Simulation summary

A surface O atom (bonded to H and Si, and to Hf of the adsorbate; 0.2 Å below the adsorbate-free surface's top heavy atom) beside the adsorbed product of the step Al-O-H* + HfCl4 → Al-O-HfCl3* + HCl (earlier: AlMe3 monomer binds at O-H and loses Me as CH4, then H2O replaces the grafted group's Me with OH, releasing CH4 (twice)) on OH-terminated α-cristobalite SiO₂(101) bearing 4.9 single Si–OH groups per square nanometer (coverage 0.61 per nm²) was studied in PBEsol ΔSCF on r2SCAN+rVV10 geometries (remark: its lab check passed, but had no case like this; the product may have lower forms), where its O 1s BE (vs. E_vac of the adsorbate-free surface, one-point calibration to experiment) equals 539.45 eV and its O 1s chemical shift referenced to the substrate's own O 1s line equals 1.51 eV. the MoOCl₄/Mo(321) adsorption system was studied in detailed balance with unit sticking on r2SCAN+rVV10//rev-vdW-DF2 (remark: the same calculation in rev-vdW-DF2 missed its lab check on binding energies), where its log10 of the thermal desorption rate constant k_des in s⁻¹ at 200 °C equals -62.4, its log10 of the thermal desorption rate constant k_des in s⁻¹ at 300 °C equals -48.5 and its log10 of the thermal desorption rate constant k_des in s⁻¹ at 400 °C equals -38.7. An In atom (neighbours O at 2.07, 2.11, 2.13, 2.15 and 2.23 Å; nearest metal Ga at 3.20 Å; 2.54 Å from the defect) at an O vacancy (charge +1; the missing O was bonded to 3 In and 1 Ga; nearest metals Ga at 1.8 Å, In at 2.3 Å, In at 2.5 Å, In at 2.7 Å and Ga at 3.3 Å) in amorphous InGaZnO4 of low density (5.53 g/cm³) was studied in r2SCAN meta-GGA (remark: a learned potential made the glass; this form is never the stable one in HSE06), where its s-like net spin within the atom's PAW radius equals 0.002 electrons, its n_p↑ − n_p↓ within the atomic PAW sphere equals 0.001 electrons and its net spin of d character in the atom's projector augmented-wave sphere equals 0.001 electrons. Within r2SCAN meta-GGA, a suspended 0.49 nm diameter [110]-oriented nanowire of TiN (Fm-3m, cubic) (6 atoms per repeat, as Ti3N3) (remark: not checked against measurements; magnetic here, unlike the bulk, perhaps spuriously) is found to have an excess energy with respect to bulk at 0 K of 1.385 eV atom⁻¹ and a surface excess energy based on nominal area at 0 K of 2.88 J m-2. the gas-phase reaction Si(nBu)(OMe)3 → SiH(OMe)3 + C4H8 (C4H8: 1-butene) was studied in r2SCAN-D4//PBE0-D3(BJ) (remark: not checked against measurements), where its ΔH‡_298K for a single step equals 299.7 kJ/mol. Within HSE06 on r2SCAN geometries, an ordered alloy with beryllium at a site fraction x = 1/16 on the silicon sublattice of Si (Fd-3m, cubic) (neutral Si15Be cell of symmetry F-43m, in shear on (111) along [11-2], other stresses relaxed) (remark: not checked against measurements; earlier instabilities weren't tested) is found to have an estimated ideal shear strength (ISS) at the peak strain from r2SCAN of 8.26 GPa. MoCl₅* decomposition to MoCl₄* + Cl* over Mo/N-terminated β-Mo₂N(001) was studied in rev-vdW-DF2 (remark: this method missed its lab check; it probably has a faster way to split), where its energy barrier for the surface reaction from the adsorbed initial state equals 0.33 eV and its E_a,app (from the gas-phase reactant) equals -6.41 eV. Within r2SCAN+rVV10, EtSH adsorbed on a free monolayer of WSe2 (coverage 0.66 per nm², intact) (remark: not checked against measurements) is found to have an E_slab+ads − E_slab − E_ads,free of -0.33 eV. the gas-phase reaction of Ru(dmbd)(CO)₂ with CH₄ yielding RuH(dmbd)(CH₃)(CO)₂ via oxidative addition (dmbd: 2,3-dimethylbutadiene) was studied in ωB97M-V//ωB97X-D3(BJ), where its Eckart transmission coefficient for the highest-energy transition state at 100 °C equals 1.5, its Eckart transmission coefficient for the highest-energy transition state at 200 °C equals 1.3, its Eckart transmission coefficient for the highest-energy transition state at 300 °C equals 1.2 and its Eckart transmission coefficient for the highest-energy transition state at 400 °C equals 1.1. Within optB88-vdW//rev-vdW-DF2, the dissociation of adsorbed CH₃ into adsorbed CH₂ and H on Cu(111) (remark: not checked against measurements) is found to have a ΔE_rxn (species adsorbed separately) of 0.83 eV. Within DFT-LDA, Pca2₁ HfO₂ with 12.5% Ti on the cation sites ((001) film at 0% biaxial strain, one quasi-random Hf28Ti4O64 cell, single domain, axis 1 the long one and 3 along the polarization as counted from fluorite) (remark: not checked against measurements) is found to have an elastic stiffness constant C44 of 91 GPa, an elastic stiffness constant C55 of 94 GPa and an elastic stiffness constant C66 of 139 GPa. Within r2SCAN meta-GGA, an O atom (bonded to 1 In, 1 Ga and 1 Zn; 2.91 Å from the defect) at an O vacancy (charge 0; the missing O was bonded to 3 In; nearest metals In at 1.6 Å, In at 2.0 Å, In at 2.2 Å, Ga at 3.0 Å and Zn at 3.2 Å) in amorphous In-Ga-Zn-O (In:Ga:Zn = 4:2:3) (remark: not checked against measurements; a learned potential made the glass; with the core hole its sign may differ) is found to have an initial-state O 1s core-level binding energy shift relative to the O average in the defect-free film of 0.01 eV and a ΔE_B(O 1s, initial state) with respect to the same site in the defect-free cell of 0.08 eV.